| Crystal | Symmetry | Method | Result | measured |
|---|---|---|---|---|
| SrIn | Fdd2 | r²SCAN | shear modulus G 20 GPa; Young's modulus 49 GPa | - |
| Ta3NbMo2C2N4 | P3m1 | r²SCAN | V/N 10.7 Å³/atom | - |
| Ni(NO3)2 | Pa-3 | r2SCAN+U | E_form -0.60 eV atom⁻¹ | Ni(NO3)2 (phase not stated): formation enthalpy -101.5 kcal/mol (298 K) |
| ScHS | P-6m2 | r²SCAN | crystallographic density D_x 3.47 g/cm³; E_compound − E_competing phases -62 meV per atom; cohesive energy per atom 4.67 eV atom⁻¹ | - |
| SiO2 | R32 | r²SCAN | crystallographic density D_x 2.09 g/cm³; E_compound − E_competing phases 39 meV per atom; cohesive energy per atom 6.43 eV atom⁻¹ | SiO2 (amorphous, fused quartz fiber): density 2.2 g/cm³; SiO2 (phase not stated): cohesive energy 6.41 eV per atom |
| MgHf(BO3)2 | R-3 | r2SCAN+rVV10 | bulk modulus B_0 157 GPa | - |
| Sc2Cd2O | P4/nmm | r2SCAN+rVV10 | bulk modulus B_0 80 GPa | - |
| RbHgZnF6 | F-43m | r²SCAN | E_form -2.11 eV atom⁻¹ | - |